Calculated properties

MgSc2GeO6 [R-3], on the lattice of MgY2GeO6 / ωB97X / calculated smallest direct gap: 11.38 eV